Ga₃As₂Sb in P3m1, Sn_Sb, site fraction 1/4 by PBEsol -> substitution energy 0.54 eV
chalcopyrite cadmium tin arsenide(110) slab, film thickness 4.3 Å by r2SCAN -> electron affinity 4.19 eV [experiment: CdSnAs2 (I-42d): electron affinity = 4.9 eV]
arsenopyrite (iron sulfarsenide), (010) face, film thickness 5.6 Å by PBEsol (remark: doubtful) -> surface energy 1.45 J/m2
TiS₃ (titanium trisulfide) in P2₁/m, neutral V_Ti, biaxial ε_∥ = -1% on (001), 32 atoms/cell by PBE+D3(BJ) -> mean outward shift of the defect site's first shell of neighbours -0.017 Å, largest shift of a host atom 0.230 Å
cadmium germanium phosphide chalcopyrite, Tl_Cd, site fraction 1/8 by SevenNet-l3i5 (machine-learned potential) -> substitution energy 0.71 eV
Nb3CN2 in P-6m2, neutral N-on-C antisite, 24-atom cell by rev-vdW-DF2 -> density of states within about 0.4 eV of the Fermi level 0.360 states/eV per atom
Si₃Ge₂Sn(100) slab in Imm2, 4.0 Å thick hydrogen-passivated film by LDA -> electron affinity 3.32 eV
Sb₂S₃ (antimony sulfide), 2D sheet by HSE06 -> electron affinity 4.45 eV
B2 NiAl in Pm-3m, Ge substituting for Al, 1 in 16 by LDA -> substitution energy 0.97 eV
Ni₃Sn in Pmmn by PBEsol -> density of states within about 0.4 eV of the Fermi level 0.790 states/eV per atom
Sn2S3Se in Imm2 by HSE06@PBE -> computed widest gap near the Fermi level 1.345 eV, computed gap between filled and empty levels 1.345 eV
2H-vanadium ditelluride, 2D sheet, 1-layer by rev-vdW-DF2 -> formation energy -0.21 eV/atom